DFT results

According to MS-PBEl, a Cd_Mg center in hexagonal MgZnAl (P6̄2m, #189) (11.1% Cd-doped) has a density of states within about 0.4 eV of the Fermi level of 0.327 states/eV per atom.

At the HSE12s level, trigonal Ni₆AuAg₃In₂ (P3m1, #156) shows a density of states within about 0.4 eV of the Fermi level of 0.443 states/eV per atom.

At the GGA-PBEsol level, a neutral Vac_Al center (next to 4 Al, 2 Ir and 8 Sc) in orthorhombic Sc₄IrAl₃ (Pmmm, #47) (supercell of 32 atoms) shows a density of states within about 0.4 eV of the Fermi level of 0.482 states/eV per atom.

According to HSE, Sn substituting for Au in purple plague (AuAl2) (Fm-3m) (12.5% Sn) has a density of states within about 0.4 eV of the Fermi level of 0.203 states/eV per atom.

According to optB88-vdW, an Au_Pt center in trigonal Sr₃Pt (P312, #149) (1-in-6 replacement) has a density of states within about 0.4 eV of the Fermi level of 0.509 states/eV per atom.

According to MS-PBEl, a neutral Va_C center (site 1 of 6) in trigonal Ta₃NbV₂C₆ (P3m1, #156) (supercell of 48 atoms) has a density of states within about 0.4 eV of the Fermi level of 0.397 states/eV per atom.

At the N12 level, orthorhombic Ti₃TaAl₈ (Amm2, #38) shows a density of states within about 0.4 eV of the Fermi level of 0.442 states/eV per atom.

According to GGA-PBEsol, Ti4Ag3Au3 (Cmmm) has a density of states within about 0.4 eV of the Fermi level of 0.982 states/eV per atom, a spin polarisation near the Fermi level of 10.22 % and a largest spin moment on one atom of 0.468 μB.

At the r²SCAN level, a neutral Sn-on-Te antisite (next to 1 Sn and 2 Zr) in ZrSnTe4 (Imma) (24-atom cell) shows a density of states within about 0.4 eV of the Fermi level of 0.363 states/eV per atom.

At the r²SCAN level, a Hf_W center in cubic ZrNbW₄ (F4̄3m, #216) (1-in-16 replacement) shows a density of states within about 0.4 eV of the Fermi level of 0.450 states/eV per atom.

According to r²SCAN, a Fe_Rh center in tetragonal Mg₄RhCu₃ (P4/mmm, #123) (1-in-4 replacement) has a density of states within about 0.4 eV of the Fermi level of 0.368 states/eV per atom, a spin polarisation near the Fermi level of -6.26 %, a net spin moment of the cell of 3.08 μB and a largest spin moment on one atom of 2.880 μB.

At the r²SCAN level, a neutral Vac_Fe center (next to 8 Fe) in trigonal Fe₇Al₂ (P3̄m1, #164) (supercell of 36 atoms) shows a density of states within about 0.4 eV of the Fermi level of 0.526 states/eV per atom, a spin polarisation near the Fermi level of -34.22 %, a net spin moment of the cell of 64.93 μB and a largest spin moment on one atom of 2.626 μB.

According to GGA-PBEsol, a neutral Vac_N center (site 1 of 3) in orthorhombic HfZr₃N₂ (Cmmm, #65) (supercell of 24 atoms) has a density of states within about 0.4 eV of the Fermi level of 0.620 states/eV per atom.

According to HSE, a Sb_Mo center in trigonal TaWMoN₃ (P3, #143) (1-in-6 replacement) has a density of states within about 0.4 eV of the Fermi level of 0.437 states/eV per atom.

According to GGA-PBEsol, orthorhombic HfNb₅Pd₄Al₆ (Amm2, #38) has a density of states within about 0.4 eV of the Fermi level of 0.585 states/eV per atom and an energy of mixing from Hf3Pd2Al3 and Nb3Pd2Al3 in the P-62m structure of 4.667 meV/atom.

At the LDA level, Al2In4N4SbP (Cm) shows a density of states within about 0.4 eV of the Fermi level of 0.067 states/eV per atom.

At the r²SCAN level, a Lu_Gd center (15-fold site) in hexagonal Gd₂Ni₁₂As₇ (P6̄, #174) (1-in-4 replacement) shows a density of states within about 0.4 eV of the Fermi level of 0.560 states/eV per atom, a spin polarisation near the Fermi level of -3.57 %, a net spin moment of the cell of 21.64 μB and a largest spin moment on one atom of 7.109 μB.

At the HSE level, the (110) facet of cubic NiBi₂ (Pa3̄, #205) (6.9 Å slab) shows a density of states within about 0.4 eV of the Fermi level of 0.353 states/eV per atom.

At the r2SCAN+SOC level, a Bi_Sn center (site 2 of 2) in monoclinic CuSn₂Sb₃ (Cc, #9) (1-in-12 replacement) shows a density of states within about 0.4 eV of the Fermi level of 0.182 states/eV per atom.

According to r2SCAN+rVV10, F substituting for O (site 4 of 8) in NbWV2O8 (Cm) (1 in 24) has a density of states within about 0.4 eV of the Fermi level of 0.259 states/eV per atom, a spin polarisation near the Fermi level of 87.78 %, a net spin moment of the cell of 15.99 μB and a largest spin moment on one atom of 1.914 μB.

At the HSE level, a Fe_Ir center in monoclinic MgIrP (P2₁/c, #14) (1-in-8 replacement) shows a density of states within about 0.4 eV of the Fermi level of 0.194 states/eV per atom.

According to LDA, tetragonal HfZrCoSi₂ (I4̄m2, #119) has a density of states within about 0.4 eV of the Fermi level of 0.883 states/eV per atom, a spin polarisation near the Fermi level of 6.96 % and a largest spin moment on one atom of 0.585 μB.

At the HSE level, Ca9Ag18Cd2Ga16 (I4mm) (close pair) shows a density of states within about 0.4 eV of the Fermi level of 0.422 states/eV per atom.

According to GGA-PBEsol, a neutral Vac_O center in cubic La₆Al₂O (Fm3̄m, #225) (supercell of 36 atoms) has a density of states within about 0.4 eV of the Fermi level of 1.064 states/eV per atom.